{"formula": "hexagonal Bi2GaHf6", "sg": "P-62m, hexagonal", "xc": "DFT (PBEsol)", "volume per atom [Å³/atom]": 21.4}